Simulation summary

C (Fd-3m), Ir on C's site, charge -1 by r²SCAN + T-matrix (remark: not checked against measurements) => lowest frequency of resonant phonon scattering, identified from phase shifts, sharp or broad 4.7 THz
Mn interstitial in carbon-doped oxide (SiCOH) with CH3:Si = 2:3, total cell charge 0, mean over cells of the lowest-energy site by HSE06 on r²SCAN geometries (remark: not checked against measurements; the glass is a bond-switching model) => solution energy relative to a free manganese atom -0.49 eV
gaseous Ta(NtBu)(NMe2)2, name: (tert-butylimido)bis(dimethylamido)tantalum by binary-encounter-Bethe (BEB) theory on G0W0 levels//ωB97X-D3(BJ) (remark: not checked against measurements) => Maxwellian EII rate coefficient at kT_e = 2 eV 2.1e-15 m³/s, Maxwellian EII rate coefficient at kT_e = 3 eV 1.2e-14 m³/s, Maxwellian EII rate coefficient at kT_e = 5 eV 6.3e-14 m³/s, Maxwellian EII rate coefficient at kT_e = 10 eV 2.9e-13 m³/s
perovskite-type SrZrO3 in which tin replaces 4 of the zirconium atoms in 8 formula units, single quasirandom supercell, fully relaxed at zero pressure, P-1 phase, pseudocubic lattice parameters a ≤ b ≤ c by DFT (LDA) (remark: not checked against measurements) => lattice constant a 4.024 Å, unit-cell edge length b 4.034 Å, unit-cell edge length c 4.035 Å, cell volume per formula unit 65.50 Å³, mean interoctahedral B–X–B bond angle 155.6 °, largest cell-angle deviation Δθ_max from 90° 0.4 °
a-InGaZnO (In:Ga:Zn = 3:2:1), O atom (bonded to 3 In; 2.77 Å from the defect) at an O vacancy (charge +2; the missing O was bonded to 2 In, 1 Ga and 1 Zn; nearest metals In at 2.5 Å, Zn at 2.5 Å, In at 2.6 Å, Ga at 3.1 Å and Ga at 3.1 Å) by LAK on r²SCAN geometries (remark: such values missed their lab check; a learned potential made the glass) => C_Q(¹⁷O) 4.97 MHz
cubic gallium monophosphide (GaP) (#216), under (111)[11-2] shear, all other stress components relaxed by DFT (r2SCAN) => elastic strain energy per atom at a shear strain of 1.4% 0.6 meV per atom, elastic strain energy per atom at a shear strain of 3.5% 3.6 meV per atom, elastic strain energy per atom at a shear strain of 7% 13.9 meV per atom, elastic strain energy per atom at a shear strain of 10.5% 30.2 meV per atom, elastic strain energy per atom at a shear strain of 14% 51.8 meV per atom, elastic strain energy per atom at a shear strain of 17.5% 77.9 meV per atom
a single Ir adatom on Mo(100) by transition-state theory on PBEsol (remark: the same calculation in r2SCAN+rVV10 missed its lab check on barriers; the prefactor is assumed, and may be tenfold off) => adatom-surface atom exchange rate per path at 25 °C 7.7e-06 s⁻¹, adatom-surface atom exchange rate per path at 100 °C 0.024 s⁻¹, adatom-surface atom exchange rate per path at 250 °C 240 s⁻¹, adatom-surface atom exchange rate per path at 400 °C 39000 s⁻¹
initially adsorbate-free 4H-SiC(11-20) bearing 7.5 adsorbed HBr per nm², removal of one surface atom as SiBr(g), 1.07 nm² surface cell by HSE06//r²SCAN+rVV10 (remark: not checked against measurements; an upper bound) => energy required for removal at the least strongly held site found, any ligands being taken from the surface 7.74 eV
a-InGaZnO (In:Ga:Zn = 1:1:2), hydroxyl's O at interstitial H (charge -1; with two electrons trapped on metals) by HSE06 ΔSCF on r²SCAN geometries (remark: a learned potential made the glass; without the cell's charged background, about 0.2 eV higher per unit of positive charge; most sites may ionize in a larger cell; some sites aren't minima in HSE06; most sites include a lasting rearrangement of the glass; most sites are probably less stable than at charge +1) => mean shift in O 1s core-electron binding energy (ΔCEBE) across 33 sites, measured from the oxygen average in the defect-free film 1.04 eV, O 1s BE shift vs. the defect-free film's O mean (lowest of 33 sites) 0.10 eV, O 1s core-level binding energy shift relative to the O average in the defect-free film (maximum over 33 sites) 1.92 eV, ΔEB(O 1s) averaged over the 3 sites with a first coordination shell of 1 Ga and 1 Zn, measured from the mean O value in the film without defects 0.91 eV, ΔEB(O 1s) averaged over the 3 sites with a first coordination shell of 2 In and 1 Ga, measured from the mean O value in the film without defects 1.17 eV
tetragonal tungsten silicide (WSi2) (#139), S_i migration by DFT (r2SCAN) (remark: not checked against measurements) => migration energy for three-dimensional diffusion excluding zero-point energy 1.89 eV, activation barrier for 3D migration including zero-point vibrational energy 1.85 eV
gaseous V(NCO)4, name: tetrakis(isocyanato)vanadium by binary-encounter-Bethe (BEB) theory on G0W0 levels//ωB97X-D3(BJ) (remark: not checked against measurements) => peak total electron-impact ionisation cross-section 21.5 Å², energy of the electron-impact ionisation cross-section maximum 92 eV
cubic nickel (Ni) (#225), under (111)[1-10] shear, all other stress components relaxed by DFT-PBEsol (remark: this method missed its lab check) => ideal shear strength (ISS) taken as the first peak in true stress 7.22 GPa, τ_ideal/G 0.086
aqueous cleavage of the Si-Si bond of SiH-Si at a corner of a ten-atom cage cut from silicon and capped with H, as on a (111) face (a cluster model of silicon) by acid hydrolysis with H3O⁺, 3 additional explicit waters, 1 M etchant, alternative (not the lowest) path, dissociative mechanism by r²SCAN-D4/SMD//B3LYP-D4 (remark: this method missed its lab check; rough, as a constrained structure stands in for a saddle; probably too high, as the hydronium must stay beside the bond) => Gibbs free energy barrier at 25 °C (largest rise from the reactants or any preceding minimum) 203.9 kJ/mol
unmodified platinum (111), ordered monolayer of the phosphonic acid C4H11O3P (R-PO(OH)2 → RPO3* + H2, R = butyl) by rev-vdW-DF2 (remark: not checked against measurements; a small difference, which magnifies errors) => reaction energy per additional molecule as coverage goes from 3.75 to 4.28 nm⁻² (negative if favourable) -0.4 eV, reaction energy per additional molecule as coverage goes from 4.28 to 5.00 nm⁻² (negative if favourable) 0.2 eV
bare AlN (10-10) substrate, N atom (bonded to 2 C and Hf, and to Al of the surface; one of 3 alike) of intact adsorbed Hf(NMe2)4, adsorbate coverage of 0.59 per nm² by r²SCAN on r²SCAN+rVV10 geometries (remark: partly dissociated, with a bond stretched by over 18%) => initial-state Bader charge of N (no core hole) -1.42 e, Bader atomic charge q(N) in the core-hole final state, hole charge counted -1.29 e, Bader electrons gained by the adsorbate upon core-hole creation (overestimates the charge transfer) 0.19, range of initial-state N 1s core-level shifts among like atoms (max − min) 0.26 eV
adsorbate-free InAs(110), reaction Al (adatom) + In (top layer) → Al (top layer) + In (adatom) (incorporation of an adatom), 1.57 nm² surface cell by r²SCAN+rVV10 => Bader charge of Al as an adatom 1.02 e, q_Bader(Al, top layer) 1.94 e